PBEsol gives AlAs₅B₂Ga₂ (Cm) (remark: doubtful: the gap is so narrow that the bands may be inverted) a directionally averaged hole effective mass (harmonic mean) of 0.322 m_e.